First-principles data

Q: What does rigid-ion Morse (force field) give for ordered Zr0.5Ti0.5GeO4 (space group I-4, No. 82) (+2.4% (001) biaxial strain)?
A: The V/N is 11 Å³ per atom.

Task: estimate the rVV10 result for ordered TiS0.2Se1.8 (space group P3m1, No. 156) (at the lattice parameters of Hf5SSe9).
Answer: mean density of states in a window of roughly ±0.4 eV centred on E_F 0.629 states/eV per atom

Task: estimate the HSEsol result for TiBaO3 (space group Pm-3m, No. 221) (at 12 GPa).
Answer: theoretical min. direct gap 3.249 eV
When TiBaO3 (Pm-3m) at ambient pressure is measured, the band gap is 3.41 eV (thermal gap from high-temperature equilibrium conductivity (above 600 C), conductivity minimum vs PO2).

Q: What does hybrid DFT (HSE06) give for SnTiBa2O6 (space group P4/mmm, No. 123) (+1.5% uniaxial deformation along [001])?
A: The theoretical min. direct gap is 3.475 eV.

Q: What does DFT (r2SCAN) give for SnCdAs2 (space group Ama2, No. 40) (-1.5% (001) biaxial strain)?
A: The longest Sn–X distance (X = first-shell neighbor) is 2.717 Å and the relative change in the (001) interplanar spacing is 1.839 %.

Task: estimate the hybrid DFT (HSE06) result for SnHfSr2Se6 (space group P4mm, No. 99).
Answer: mean density of states in a window of roughly ±0.2 eV centred on E_F 0.227 states/eV per atom

Task: estimate the r2SCAN+D3(BJ) result for C10H10Cl4N2Pt (space group C2/m, No. 12) (at 6 GPa) (remark: without LO-TO splitting).
Answer: highest optical phonon frequency at Γ 3286 cm-1

Q: What does hybrid DFT (HSE06) give for In9AgNi5 (space group P31m, No. 157) (+2% (0001) biaxial strain)?
A: The V/N is 19 Å³ per atom.

Q: What does hybrid DFT (HSE06) give for MoLi2O4 (space group Fd-3m, No. 227)?
A: The theoretical electronic band gap is 5.6 eV.

Task: estimate the TPSS result for Ni6CoMn (space group Pmm2, No. 25).
Answer: total magnetic moment per atom 1.1 μB per atom

Task: estimate the SevenNet-0 (machine-learned potential) result for CoOsZr2 (space group R-3m, No. 166) (-3% (110) biaxial strain) (remark: not the ground state).
Answer: V/N 17 Å³ per atom

Q: What does GW (G0W0 from r2SCAN) give for Pb3Si3N8 (space group P-6, No. 174) (+1.6% equibiaxial strain in (0001), other strain components zero)?
A: The theoretical electronic band gap is 0.9 eV.

Q: What does r2SCAN+rVV10 give for C5FeO5 (space group C2/c, No. 15) (+1% (001) biaxial strain)?
A: The theoretical electronic band gap is 3.8 eV.

Task: estimate the optB88-vdW result for ordered TiSe0.75S0.25 (space group C2, No. 5) (remark: doubtful: it includes the strain energy of another functional's geometry).
Answer: E_form -1.3 eV/atom

Task: estimate the DFT (PBEsol) result for BaTeWO6 (space group P3).
Answer: compression modulus 50 GPa

Q: What does optB88-vdW give for Pd4W3V5 (space group I4mm, No. 107) (I4mm ordering, 67% unlike pairs)?
A: The mean density of states in a window of roughly ±0.4 eV centred on E_F is 0.856 states/eV per atom.